Calculated properties

With r2SCAN, we obtain for orthorhombic Fe2AlSn in Pmn21, orthorhombic a max. atomic moment of 2.48 Bohr magnetons, a net magnetization of 0.00 T, an abs((N_↑ − N_↓)/(N_↑ + N_↓)) at E_F of 0.00 % and a ferromagnetic stabilization energy relative to the lowest competing magnetic order of -15 meV per magnetic atom.
With PBEsol, we obtain for Ni11Sb in P-3m1 a max. atomic moment of 0.55 Bohr magnetons, a net magnetization of 0.40 T, an abs((N_↑ − N_↓)/(N_↑ + N_↓)) at E_F of 70 % and a ferromagnetic stabilization energy relative to the lowest competing magnetic order of 12 meV per magnetic atom.
Calculations on monoclinic CrAu7Bi in Pm, monoclinic with r2SCAN yield a max. atomic moment of 3.82 Bohr magnetons, a net magnetization of 0.00 T, an abs((N_↑ − N_↓)/(N_↑ + N_↓)) at E_F of 2 % and a ferromagnetic stabilization energy relative to the lowest competing magnetic order of -56 meV per magnetic atom.
With r²SCAN+rVV10, we obtain for monoclinic CrNbS2 in Pc, monoclinic a max. atomic moment of 3.55 Bohr magnetons, a net magnetization of 0.00 T and a ferromagnetic stabilization energy relative to the lowest competing magnetic order of -270 meV per magnetic atom.